Calculated properties

PBEsol run on N diffusion along the Σ7 (21-30)[0001] symmetric tilt grain boundary in hcp Ru (remark: the same calculation in r2SCAN missed its lab check) finished: solute segregation energy from the preferred site in bulk ruthenium (negative for binding) = -1.75 eV